nickel monosilicide (Pnma), interstitial F (Fᵢ), at 1 bar F₂, assuming no compound formation
functional: r2SCAN+rVV10 on rescaled r2SCAN geometries
remark: not checked against measurements
log10 of the solubility in F atoms per host atom (100 °C): -11.8
log10 of the solubility in F atoms per host atom (400 °C): -8.3
log10 of the solubility in F atoms per host atom (800 °C): -6.7

W adatom on free-standing N-doped monovacancy graphene, with the 3 atoms around the C vacancy replaced by N, as adsorbed, periodic sheet model with 71 atoms
functional: r2SCAN+rVV10
work function (on the atom's side): 3.92 eV

single Li atom on suspended single-layer 1H-TaS₂ with one V_S in the top face
functional: r2SCAN+rVV10 on rev-vdW-DF2 geometries
remark: not checked against measurements; noisy, as this method makes the sheet falsely magnetic
barrier to pass through the sheet from where it lands (from above): 3.86 eV
barrier to pass through the sheet from where it lands (from below): 3.61 eV

S replacing one Ge atom in isolated 1L puckered GeS
functional: r2SCAN+rVV10
remark: the same atoms are lower as another defect; an unsure charge correction; such values missed their lab check
transition level above valence band (0/-2): 1.38 eV
transition level below conduction band (0/-2): 0.60 eV
transition level relative to the vacuum level (0/-2): -3.96 eV

a 4-layer stack of WS2 in AbA CaC AcA CbC stacking, sites lettered from the bottom, anions in capitals
functional: DFT (LDA)
remark: not checked against measurements
valence band maximum relative to the vacuum above: -5.372 eV
conduction band minimum relative to the vacuum above: -4.376 eV

a-Ta₂O₅ (4.7 OH/nm²), reaction C3H9OSi* + H2O → C3H10OSi + OH* at a full inhibitor layer of (dimethylamino)trimethylsilane (bound by SiMe3(NMe2) + H* → SiC3H9* + C2H7N; 3.9 per nm²), 1.27 nm² supercell
functional: r2SCAN+rVV10
remark: one patch of a glass that a learned potential made; the slab has a lower form
Bader charge of the reacting Ta atom at the transition state: 3.03 e
Bader charge of the reacting H atom at the transition state: 0.63 e

SiH₂ICH₃···Al(CH₃)₂I product complex formed by gas-phase ligand exchange between SiH₂I₂ and Al(CH₃)₃, in the singlet electronic state
functional: ωB97X-D3(BJ)
Si-I distance (bond that the reaction breaks): 3.90 Å
Si-I Mayer bond order (bond that the reaction breaks): 0.03
Al-C distance (bond that the reaction breaks): 4.15 Å
Al-C Mayer bond order (bond that the reaction breaks): 0.00
Si-C distance (bond that the reaction forms): 1.85 Å
Si-C Mayer bond order (bond that the reaction forms): 1.15

gas-phase reaction HF + Si(CH3)(OSiH3)3 → CH4 + SiF(OSiH3)3, second reactant: a molecular model of a methyl; surface modeled: a low-k organosilicate
functional: ωB97X-D3(BJ)
H-C distance (new bond in the first product): 1.10 Å
H-C Mayer bond order (new bond in the first product): 1.00
Si-F distance (new bond in the second product): 1.58 Å
Si-F Mayer bond order (new bond in the second product): 1.22
Hirshfeld charge on the Si at the reaction site in the second product: 0.63 e

nickel monoaluminide (Pm3̄m), step along [1-10] on the (110) surface, unreconstructed single-layer step, vicinal (2 2 1̄) surface, terrace width 5.7 Å, most stable edge termination in PBEsol at mid-range chemical potentials, lowest-coordinated atom 7-fold Al, excess of 0.5 Al atoms per period relative to bulk plus terraces
functional: RPBE on rescaled PBEsol geometries
remark: the same calculation in r2SCAN+rVV10 missed its lab check
step formation energy per period (chemical potentials midway between the pure elements' limits): 501 meV
step formation energy per length (chemical potentials midway between the pure elements' limits): 121.6 meV/Å
step formation energy per period (Ni-rich, at pure Ni's chemical potential): 823 meV
step formation energy per period (Al-rich, at pure Al's chemical potential): 179 meV

β-Si3N4 (P63/m), Pt on Si's site, charge -1, spin 1/2, about C1 symmetry
functional: DD-PBE0 on HSE06 geometries
net spin on all the N atoms: 0.40 electrons
net spin on all the Pt atoms: 0.55 electrons
net spin on all the Si atoms: 0.05 electrons

zinc-blende SiGe (F-43m), vacancy of Ge next to a vacancy of Si, an ordered alloy, charge -2, spin 1, about Cs symmetry, nucleus: Si with 4 Ge at 2.40 to 2.42 Å, 2.42 Å from the atom with the most spin, mean of 2 alike
functional: DFT-HSE06
remark: the isotropic part lacks core polarization
isotropic ²⁹Si hyperfine coupling a: -10.9 MHz
axial ²⁹Si hyperfine coupling b (A∥ = a + 2b): -2.62 MHz

InGaZnO₄ in the amorphous phase, O atom (bonded to 1 In, 1 Ga and 2 Zn; 3.21 Å from the defect) at interstitial H (charge +1; as a hydroxyl; nearest metals Ga at 2.4 Å, Ga at 2.5 Å, Zn at 2.7 Å, Ga at 3.0 Å and Ga at 3.1 Å)
functional: LAK on r2SCAN geometries
remark: such values missed their lab check; a learned potential made the glass
quadrupole coupling C_Q of ¹⁷O: -2.94 MHz